amorphous Al2O3 with 7.2 OH per nm², bis(ethylbenzene)molybdenum adsorbed on a full inhibitor layer of acetylacetone (enol) (bound by Hacac + OH* → C5H7O2* + H2O; 3.6 per nm²), 1.11 nm² cell, gas at 10 Pa
functional: transition-state theory on optB88-vdW//r2SCAN+rVV10
remark: not checked against measurements; crowded by its periodic images; one patch of a glass that a learned potential made; the slab has a lower form; with estimated vibrations
log10 of the equilibrium fractional coverage by the intact molecule, ignoring reactions (250 °C): -4.4